Calculated properties

* a single Mn adatom at a close-packed step of Au(100): r²SCAN+rVV10 energy at the step's foot relative to the terrace -0.260 eV
* gallium nitride, (Cd_{Ga} + v_{Ga}) complex, M_tot = 3 μ_B at q = -1, M_tot = 2 μ_B at q = -2: DFT (r2SCAN) (remark: the spin is unsure; the pair isn't bound at some charges; such values missed their lab check) relaxation energy (charge -1, from the geometry of charge -2) 0.36 eV, Huang Rhys factor (charge -1, from the geometry of charge -2) 8.4, effective phonon energy (charge -1, along the -1/-2 configuration coordinate) 31 meV, relaxation energy (charge -2, from the geometry of charge -1) 0.35 eV, Huang Rhys factor (charge -2, from the geometry of charge -1) 7.6, effective phonon energy (charge -2, along the -1/-2 configuration coordinate) 34 meV
* the aqueous cleavage of the Si-C bond of SiF3-C≡CH (a cluster model of a low-k film, as made or after a plasma) by acid hydrolysis with H3O⁺, 3 further explicit waters, etchant at 1 mol/L, associative path: PBE0-D3(BJ)/SMD//B3LYP-D4 (remark: this method missed its lab check; the change with temperature is unreliable; probably too high, as the hydronium must stay beside the bond) log10 of the Eyring rate per bond in s⁻¹ (80 °C, 1 mol/L of etchant) -6.2, log10 of the Eyring rate per bond in s⁻¹ (160 °C, 1 mol/L of etchant) -4.6
* ScBr3* dissociation to ScBr2* and Br* on the Al/Sc-terminated Al3Sc(111) surface at a preadsorbed CH3CH(CH2)CH3 coverage of 3.4 nm⁻², A = 1.16 nm²: r²SCAN+rVV10//rev-vdW-DF2 (remark: the same calculation in rev-vdW-DF2 missed its lab check on clean surfaces' barriers; the layer rearranges into a higher form than its reference, and a lower one may exist; the barrier may be too high, as the path starts above the reactants' lowest state; the saddle has no imaginary mode on a rigid slab) activation barrier from the adsorbed reactant 0.60 eV
* amorphous indium-zinc oxide (2:1 In:Zn), In atom (bonded to 6 O; 3.44 Å from the defect) at interstitial H (charge -1; as H on metal; nearest metals In at 1.7 Å, Zn at 1.8 Å, In at 2.1 Å, In at 3.3 Å and In at 3.4 Å): DFT (r2SCAN) (remark: not checked against measurements; a learned potential made the glass; usually not the lowest form at this charge; without the cell's charged background, about 0.2 eV higher per unit of positive charge; with the core hole its sign may differ) initial-state In 1s binding-energy shift (relative to its element's mean in the defect-free film) 0.07 eV, initial-state In 1s binding-energy shift (relative to the same atom without the defect) -0.21 eV
* cubic Al3GaP4 in P-43m, cubic, As_{Al}, ordered phase of the alloy: r²SCAN with HSE06 band edges highest stable charge 2 e, lowest stable charge 0.00 e
* Pt on W's site in amorphous WN, mean over sites: DFT (r2SCAN) (remark: not checked against measurements; a learned potential made the glass; some hops differ from the host atom's; some hops don't start from their lowest state; only 2 sites gave a value; sites were chosen for an easy hop of the host's atom) binding energy to a neighbouring W vacancy (positive if they attract) -0.72 eV
* clean (010) facet of β-Ga2O3, reaction Ga* + Hacnac(g) → Ga(acnac)* + H* (on O) (acnac = 4-iminopent-2-en-2-olate) at a top Ga atom (originally bonded to 3 O), cell area 1.37 nm²: r²SCAN+rVV10 (remark: not checked against measurements; the surface is metastable, as it has a lower form) reaction energy of the ligand's uptake -3.94 eV
* hexagonal molybdenum monocarbide in P-6m2, hexagonal, Si diffusion by exchange with a vacancy, Mo-site species + V_Mo pair, chemical-potential range cut off by elemental precipitation or spontaneous vacancies, stability against other compounds not imposed: RPBE on r²SCAN geometries (remark: the same calculation in r2SCAN missed its lab check; diffusion in real samples may be far faster) activation energy of diffusion with equilibrium vacancies (Mo-rich) 7.55 eV, activation energy of diffusion with equilibrium vacancies (C-rich) 7.18 eV
* amorphous indium-zinc oxide (1:5 In:Zn), Zn atom (bonded to 3 O; to 4 O without the defect; 3.11 Å from the defect) at an O vacancy holding one H (charge +1; as H on metal; the missing O was bonded to 1 In and 3 Zn; nearest metals In at 2.0 Å, Zn at 2.1 Å, Zn at 2.3 Å, Zn at 3.1 Å and Zn at 3.2 Å): DFT (r2SCAN) (remark: not checked against measurements; a learned potential made the glass; without the cell's charged background, about 0.2 eV higher per unit of positive charge; with the core hole its sign may differ) initial-state Zn 1s binding-energy shift (relative to its element's mean in the defect-free film) 0.59 eV, initial-state Zn 1s binding-energy shift (relative to the same atom without the defect) 0.53 eV
* diamond-cubic Ge in Fd-3m, P on Ge's site next to interstitial O, at the measured lattice, charge +1, Cs symmetry, local vibrational mode: the highest of 4, shared by the defect's O and P: DFT (r2SCAN) harmonic wavenumber 986 cm-1, harmonic wavenumber (64-site cell, one k-point) 983 cm-1, harmonic wavenumber (¹⁸O in place of ¹⁶O at the defect's O) 944 cm-1
* amorphous gallium-zinc oxide (1:1 Ga:Zn), O atom (bonded to 1 Ga and 2 Zn; 3.08 Å from the defect) at interstitial H (charge -1; as H on metal; nearest metals Zn at 1.7 Å, Zn at 1.7 Å, Zn at 3.2 Å, Ga at 3.3 Å and Ga at 3.3 Å): DFT (r2SCAN) (remark: such values missed their lab check; a learned potential made the glass; usually not the lowest form at this charge) quadrupole coupling C_Q of ¹⁷O 5.26 MHz, field-gradient asymmetry η 0.22
* hexagonal vanadium nitride in P-6m2, hexagonal, Zn diffusion by exchange with a vacancy, substitutional on the N site, paired with V_N: PBEsol on r²SCAN geometries (remark: not checked against measurements; an upper bound; a structure wasn't relaxed in its final electronic state; activation energies built on it missed their lab check) migration barrier (within the (001) plane) 2.79 eV, upper bound on the migration barrier (in all three dimensions) 4.30 eV, top of the highest hop in which the guest moves (above the lowest guest-vacancy pair) 0.37 eV
* unsupported 6-cation-layer ZrO2 (101) slab cleaved from the tetragonal P42/nmc phase, top and bottom surfaces each with 2 H2O added per 45 Å², Miller indices of the 3.6 × 3.6 × 5.2 Å cell: r²SCAN+rVV10 (remark: not checked against measurements) spacing between cation layers 1 and 2 (counted from the surface, mean of both faces) 3.037 Å, spacing between cation layers 2 and 3 (counted from the surface, mean of both faces) 2.980 Å, spacing between cation layers 3 and 4 (counted from the surface, mean of both faces) 2.975 Å
* cubic Al3InP4 in P-43m, cubic, Ni_{i}, ordered phase of the alloy: hybrid DFT (HSE06) distance from the Ni atom to its nearest neighbour, P (charge +2) 2.31 Å, distance from the Ni atom to its nearest neighbour, P (charge +1) 2.27 Å, distance from the Ni atom to its nearest neighbour, P (charge 0) 2.28 Å
* out-diffusion of hydrogen at the stepped (211) surface of rhodium, 1.4 at./nm² of H, subsurface-to-surface migration between the most stable sites, starting depth up to 2.15 Å: RPBE on rescaled rev-vdW-DF2 geometries (remark: the same calculation in rev-vdW-DF2 missed its lab check) overall barrier (without zero-point energy) 0.07 eV